Ga2Ti2O7 (space group P21/c) by DFT-PBEsol => electron effective mass 2.78 mₑ
triclinic MgGa2Se2Te2 (space group P1) by DFT (r2SCAN) => electron effective mass 0.20 mₑ
orthorhombic K2PtSb2 (space group Cmcm) by DFT (r2SCAN) => electron effective mass 0.18 mₑ
rhombohedral cadmium dichloride (space group R-3m), freestanding sheet, 2 layers by r²SCAN+D3(BJ) => electron effective mass 0.42 mₑ
tetragonal MgSn3O4 (space group I4mm) by DFT (LDA) (remark: doubtful: differences from other cells or methods may come from unequal k-meshes, smearings or other settings) => electron effective mass 0.48 mₑ
hexagonal disodium peroxide (space group P63/mmc) by DFT (r2SCAN) => electron effective mass 0.76 mₑ
monoclinic MgZn2HgSe2Te2 (space group Pm) by hybrid DFT (HSE06) => electron effective mass 0.11 mₑ
monoclinic TiGeN2O (space group Cc) by TM (remark: doubtful) => electron effective mass 2.14 mₑ
monoclinic Ag4Al3GaS8 (space group C2) by DFT (r2SCAN) => electron effective mass 0.23 mₑ
monoclinic ordered HfS1.75Se0.25 (space group Cm) by rVV10 (remark: doubtful) => electron effective mass 0.60 mₑ
rhombohedral sodium hexachlorozirconate(IV) (space group R-3) by r²SCAN+D3(BJ) (remark: doubtful) => electron effective mass 3.49 mₑ
TiSnPtS6 (space group R3), sheet, 2 layers by r²SCAN+rVV10 => electron effective mass 1.01 mₑ
monoclinic Ga3Al3SbP2As3 (space group Cm) by vdW-DF2 => electron effective mass 0.04 mₑ
triclinic Mg2AlGa3S4Se4 (space group P1) by TASK => electron effective mass 0.40 mₑ
orthorhombic ordered Na0.75Li0.25S (space group C222) by DFT-PBEsol => electron effective mass 0.65 mₑ
tetragonal ordered MgS0.2Se0.8 (space group I-4) by DFT-PBEsol => electron effective mass 0.20 mₑ
trigonal Ba6Mg6AsP5H6 (space group P31m) by mBEEF => electron effective mass 0.51 mₑ
tetragonal SrBe2PAs (space group I4mm) by hybrid DFT (HSE06) => electron effective mass 0.36 mₑ
orthorhombic AuGaS2 (space group Ibam) by revTPSS => electron effective mass 0.25 mₑ
NaLiInGaS4 (space group I-4) by mTASK => electron effective mass 0.71 mₑ
trigonal Pb2CdI6 (space group P-31m) by TASK => electron effective mass 0.83 mₑ
tetragonal GaBSi4P2 (space group I-4) by M06-SX (remark: doubtful) => electron effective mass 0.30 mₑ
monoclinic SbSeCl (space group P21/m), freestanding sheet, 2 layers by HSE06+D3(BJ) => electron effective mass 0.26 mₑ
monoclinic CdAl4SbAs2PSe (space group Pm) by DFT-PBEsol (remark: doubtful: two programs disagree under PBEsol) => electron effective mass 0.21 mₑ